Mg₃ZnO₄ (Cm), F dopant on an O site, site 2a at 0.3 0 0.3, in the growth that favours it most by r2SCAN with HSE06 band edges -> defect formation energy with E_F halfway between the VBM and CBM -0.16 eV
inverse spinel Mg2SnO4 (Imma), Nd on Mg's site, site 4e at 0 0.25 0.64, in the growth that favours it most by r2SCAN with HSE06 band edges -> defect formation energy with E_F halfway between the VBM and CBM 0.51 eV